First-principles data

Crystal & System & Theory & Remark & Arrhenius activation energy E_a,des for desorption of the intact molecule, T = 250 °C [eV] & lg(k_des/s⁻¹), molecular desorption, T = 150 °C & lg(k_des/s⁻¹), molecular desorption, T = 250 °C & lg(k_des/s⁻¹), molecular desorption, T = 350 °C \\
\hline
methyl-terminated amorphous SiO2 with residual OH (2.8 Si-CH3 and 1.4 OH per nm²), a model of SiOCH & (1,3-cyclohexadiene)(p-cymene)ruthenium adsorbed on a full inhibitor layer of (dimethylamino)trimethylsilane (bound by SiMe3(NMe2) + H* → SiC3H9* + C2H7N; 0.7 per nm²), 1.45 nm² cell & transition-state theory on HSE06-D3(BJ)//r²SCAN+rVV10 & not checked against measurements; one patch of a glass that a learned potential made; the slab may have a lower form; with estimated vibrations & 0.78 & 9.6 & 11.4 & 12.6 \\